First-principles data

hybrid DFT (HSE06) run on Ba2ZrPbO6 in I4/m finished: theoretical lowest direct bandgap = 3.683 eV